{"compound": "Ga₂InPAs₂", "space_group": "Cm, #8", "system": "Ge_{P}, 1 in 5", "method": "DFT (PBEsol)", "calculated largest spacing between adjacent energy levels near the Fermi level [eV]": 0.277, "calculated gap between the highest occupied and lowest unoccupied levels [eV]": 0.000}
{"compound": "Ge₃N₄", "space_group": "I-43d, #220", "system": "C_{N}, 1 in 16", "method": "DFT (PBE)", "remark": "doubtful", "calculated largest spacing between adjacent energy levels near the Fermi level [eV]": 0.947, "calculated gap between the highest occupied and lowest unoccupied levels [eV]": 0.947}